Calculated properties

N–O bond scission of NO* to N* + O* over Mo(111)
functional: optB88-vdW//rev-vdW-DF2
remark: the same calculation in rev-vdW-DF2 missed its lab check
barrier height from the adsorbed reactant to the transition state: 0.09 eV

the reaction MoO2I* → MoOI* + O* on Si-terminated Mo3Si(110)
functional: RPBE//rev-vdW-DF2
barrier height from the adsorbed reactant to the transition state: 0.95 eV

surface step Rh(CH3C(O)CHC(CH2)O)(C2H4)2* → Rh(C2H4)2* + CH3C(O)CHC(CH2)O* on the Rh(211) surface
functional: r²SCAN+rVV10//rev-vdW-DF2
remark: the same calculation in rev-vdW-DF2 missed its lab check; the slab's lower magnetic state isn't used
barrier height from the adsorbed reactant to the transition state: 0.89 eV

the reaction CH3CHC(O)CHCHCHCH* → CH3CHC(O)CHCHCHC* + H* on Ir(111)
functional: rev-vdW-DF2
remark: this method missed its lab check
barrier height from the adsorbed reactant to the transition state: 0.53 eV

*SiBr2Cl → *SiBr2 + *Cl on TaSi2(10-12) (Si-terminated)
functional: r²SCAN+rVV10//rev-vdW-DF2
remark: the same calculation in rev-vdW-DF2 missed its lab check
barrier height from the adsorbed reactant to the transition state: 0.11 eV

surface reaction Pt(CH3C(O)CHC(CH2)O)_ads → Pt_ads + CH3C(O)CHC(CH2)O_ads on Pt(111)
functional: optB88-vdW//rev-vdW-DF2
remark: the same calculation in rev-vdW-DF2 missed its lab check
barrier height from the adsorbed reactant to the transition state: 1.00 eV

the reaction MoCp2* → Mo(Cp)* + (Cp)* on Si-terminated tetragonal MoSi2(112)
functional: rev-vdW-DF2
remark: this method missed its lab check; the saddle is mainly another motion than the bond's breaking
barrier height from the adsorbed reactant to the transition state: 0.35 eV

reaction Ti(N(CH3)2)(NH3)(Cp)* → Ti(HN(CH3)2)(NH2)(Cp)* on N/Ti-terminated TiN(100)
functional: RPBE//rev-vdW-DF2
remark: further bonds break past the saddle
barrier height from the adsorbed reactant to the transition state: 1.07 eV

splitting of surface-bound CH3CH into surface-bound CH3C and one hydrogen adatom on the (001) face of beta-Mo2N terminated by molybdenum and nitrogen
functional: RPBE//rev-vdW-DF2
barrier height from the adsorbed reactant to the transition state: 0.04 eV

surface reaction cyclo[CCHCHCHCH](ads) → cyclo[CCCHCHCH](ads) + H(ads) on Ru(10-11)
functional: r²SCAN+rVV10//rev-vdW-DF2
remark: the same calculation in rev-vdW-DF2 missed its lab check
barrier height from the adsorbed reactant to the transition state: 0.61 eV

CHNH2(a) → NH2(a) + CH(a), NiAl(110), Al/Ni termination
functional: RPBE//rev-vdW-DF2
barrier height from the adsorbed reactant to the transition state: 0.84 eV

*TaCl5 → *TaCl4 + *Cl on Al3Ta(110) (Al-terminated)
functional: RPBE//rev-vdW-DF2
remark: the program warned about an electronic state
barrier height from the adsorbed reactant to the transition state: 0.31 eV
ETS relative to the gas-phase reactant: -0.62 eV